DFT results

1. hydroxylated wurtzite ZnO(0001), with 5.6 bridging OH per nm², surface Zn atom (bonded to 3 O, and to S of the adsorbate; 1.3 Å below the adsorbate-free surface's top heavy atom) beside intact adsorbed EtSH, coverage 0.92 per nm²: HSE06 ΔSCF on r²SCAN+rVV10 geometries (remark: its lab check passed, but had no case like this; the slab has an unscreened polarization field; the slab's own field lowers the top's lines by roughly 0.2 eV against the substrate's; at best metastable, as a reacted form is lower; a bond of the surface opens) Zn 2p3/2 chemical shift referenced to the substrate's own Zn 2p3/2 line 0.46 eV
2. amorphous SiO<sub>2</sub> with 4.1 OH/nm², band of the rock of CH3 bonded to C (mixed with the rock of CH3 bonded to N; rock of CH2 bonded to C and N; the higher in wavenumber of 2 such; one mode per cell) at the reacting site after the step O-H* + (O)2Hf(NEtMe)2* → (O)3Hf(NEtMe)* + HNEtMe (earlier: Hf(NEtMe)4 binds at O-H and loses NEtMe as HNEtMe, then the grafted group loses NEtMe as HNEtMe to another O-H), 1.5 nm² supercell: r²SCAN+rVV10 (remark: such values missed their lab check in r2SCAN+rVV10; one small patch, and a learned potential made the glass; the product may have lower forms) harmonic normal-mode frequency 1238 cm⁻¹